Computed values

r²SCAN run on La2Pd4AgSb3 (C222), Sn substituting for Sb (5-fold site), 1 in 9 finished: lattice constant a = 6.483 angstrom, cell length b = 6.512 angstrom, c-axis length = 10.58 angstrom, doped-site bond distance d_avg, averaged over the 5 nearest neighbours = 2.653 angstrom, per-atom volume change ΔV/V0 = 0.007 %
r²SCAN run on tetragonal TiNbSi₂As₂ (P4mm, no. 99), substitutional molybdenum on the titanium site (MoTi), substituted fraction x = 1/4 finished: lattice constant a = 3.479 angstrom, c-axis length = 7.851 angstrom, doped-site bond distance d_avg, averaged over the 9 nearest neighbours = 2.653 angstrom, per-atom volume change ΔV/V0 = -0.549 %
HSE06 run on rhombohedral CsBiSe₂ (R3̄m, no. 166), substitutional tin on the bismuth site (SnBi), substituted fraction x = 1/7 finished: lattice constant a = 4.323 angstrom, c-axis length = 25.11 angstrom, doped-site bond distance d_avg, averaged over the 6 nearest neighbours = 2.900 angstrom, per-atom volume change ΔV/V0 = -0.680 %
HSE06 run on tetragonal MgB₂S₄ (I4/m, no. 87) finished: lattice constant a = 6.875 angstrom, c-axis length = 5.186 angstrom, crystal density = 2.360 g/cm3, average nearest-neighbor distance ⟨dNN⟩ = 2.014 angstrom, smallest interatomic separation = 1.924 angstrom
r²SCAN run on monoclinic PtNiCu₃ (C2, no. 5) finished: lattice constant a = 4.413 angstrom, cell length b = 12.95 angstrom, c-axis length = 2.653 angstrom
r²SCAN run on tetragonal LaIr₂GaGe (P4/nmm, no. 129) finished: lattice constant a = 4.224 angstrom, c-axis length = 10.50 angstrom, crystal density = 11.80 g/cm3, average nearest-neighbor distance ⟨dNN⟩ = 2.648 angstrom, smallest interatomic separation = 2.493 angstrom
r²SCAN run on orthorhombic Ta₃MoSi₂ (Fmm2, no. 42) finished: lattice constant a = 5.042 angstrom, cell length b = 8.603 angstrom, c-axis length = 8.649 angstrom
r²SCAN run on Sc4As3Te (Cmmm), Mo substituting for Sc (next to 5 As and 1 Te), 1 in 16 finished: lattice constant a = 7.888 angstrom, cell length b = 11.12 angstrom, c-axis length = 3.905 angstrom, doped-site bond distance d_avg, averaged over the 6 nearest neighbours = 2.726 angstrom, per-atom volume change ΔV/V0 = -1.261 %
r²SCAN run on Y3ScO6 (R-3) finished: lattice constant a = 9.451 angstrom, c-axis length = 10.97 angstrom
r²SCAN run on cubic Ti₂MoAu (Fm3̄m, no. 225) finished: lattice constant a = 6.349 angstrom, crystal density = 10.09 g/cm3, average nearest-neighbor distance ⟨dNN⟩ = 2.749 angstrom, smallest interatomic separation = 2.749 angstrom
r2SCAN+D3(BJ) run on monoclinic BiTeO₃I (P2₁/c, no. 14), substitutional antimony on the bismuth site (SbBi), substituted fraction x = 1/4 finished: lattice constant a = 9.130 angstrom, cell length b = 7.143 angstrom, c-axis length = 7.971 angstrom, doped-site bond distance d_avg, averaged over the 5 nearest neighbours = 2.333 angstrom, per-atom volume change ΔV/V0 = 0.025 %
r²SCAN run on monoclinic Sr₂CaWO₆, substitutional barium on the strontium site (BaSr), substituted fraction x = 1/8 finished: lattice constant a = 5.794 angstrom, cell length b = 5.876 angstrom, c-axis length = 10.04 angstrom, doped-site bond distance d_avg, averaged over the 8 nearest neighbours = 2.789 angstrom, per-atom volume change ΔV/V0 = 0.977 %
r²SCAN run on IrNiGe2Si2 (R-3m), As substituting for Ge, 1 in 8 finished: lattice constant a = 3.988 angstrom, c-axis length = 19.94 angstrom, doped-site bond distance d_avg, averaged over the 4 nearest neighbours = 2.482 angstrom, per-atom volume change ΔV/V0 = 0.312 %
r²SCAN run on orthorhombic MgZnSn (Cmc2₁, no. 36), substitutional indium on the zinc site (InZn), substituted fraction x = 1/8 finished: lattice constant a = 4.523 angstrom, cell length b = 7.824 angstrom, c-axis length = 7.383 angstrom, doped-site bond distance d_avg, averaged over the 7 nearest neighbours = 2.964 angstrom, per-atom volume change ΔV/V0 = 3.079 %
PBEsol run on monoclinic indium(III) telluride (Cm, no. 8), substitutional antimony on the tellurium site (SbTe) (3-fold site), substituted fraction x = 1/21 finished: lattice constant a = 7.512 angstrom, cell length b = 13.09 angstrom, c-axis length = 4.317 angstrom, doped-site bond distance d_avg, averaged over the 3 nearest neighbours = 2.805 angstrom, per-atom volume change ΔV/V0 = -0.705 %
r²SCAN run on orthorhombic Ca₂CdAsSb (Cmc2₁, no. 36) finished: lattice constant a = 4.443 angstrom, cell length b = 16.59 angstrom, c-axis length = 7.618 angstrom, crystal density = 4.605 g/cm3, average nearest-neighbor distance ⟨dNN⟩ = 2.851 angstrom, average distance between As and its 6 nearest neighbours = 2.888 angstrom